[HSE06 hybrid DFT] alpha-quartz SiO2 [P3221], Cu on Si's site: distance from the Cu atom to its nearest neighbour, O (charge -2) = 1.86 Å, displacement of the Cu atom from the lattice site (charge -2) = 0.29 Å
[DFT (PBEsol)] Pt6 on S-deficient monolayer MoS2 (freestanding, one S vacancy per 16 top S sites), lowest-energy structure found, unreacted with the surface (remark: the same calculation in r2SCAN+rVV10 missed its lab check; each separated part has a vacancy of its own): binding energy per atom against isolated adatoms (positive if bound) = -1.10 eV, energy to detach one atom as an isolated adatom = -0.97 eV, energy to split into adsorbed clusters of 4 and 2 atoms = -0.16 eV, energy to split into adsorbed clusters of 3 and 3 atoms = -0.43 eV